Calculated properties

formula, symmetry, case, functional, mean distance to the nearest neighbour [Å], mean distance from the Ga site to its 6 nearest neighbours [Å]
tetragonal YGa2AlN4, I-4m2, lattice parameters set to YSc2AlN4 values, DFT (r2SCAN), 2.122, 2.273